Calculated properties

Q: What does r²SCAN-L give for orthorhombic DySBr (Pmmn, orthorhombic)?
A: The magnetic moment per atom is 1.7 μ_B/atom.

Task: estimate the r²SCAN+SOC result for cubic ZrFe2Ga (Fm-3m, cubic).
Answer: magnetic moment per atom 1.2 μ_B/atom

Task: estimate the r²SCAN+rVV10 result for rhombohedral SrCrF6 (R-3, rhombohedral).
Answer: magnetic moment per atom 0.2 μ_B/atom

Task: estimate the LDA (VWN) result for monoclinic Fe5Ir (C2/m, monoclinic).
Answer: magnetic moment per atom 2.1 μ_B/atom

Q: What does r²SCAN+rVV10 give for tetragonal NaBaAgVSe4 (I-4, tetragonal)?
A: The magnetic moment per atom is 0.1 μ_B/atom.

Q: What does r2SCAN give for tetragonal LaCoNiAs2 (I-4m2, tetragonal) (under uniaxial strain of -3% in the [001] direction, other dimensions fixed) (remark: doubtful: it relaxed to a cell whose proportions differ from the given one's by over 8%)?
A: The magnetic moment per atom is 0.4 μ_B/atom.

Q: What does HSE06 give for tetragonal Sc2CoIn (P4/mmm, tetragonal) (under biaxial strain of -0.5% in the (100) plane)?
A: The magnetic moment per atom is 0.3 μ_B/atom.

Q: What does r2SCAN give for MnCo2Ga3 (P4/mmm) (-2.4% biaxial strain in the (110) plane)?
A: The magnetic moment per atom is 0.4 μ_B/atom.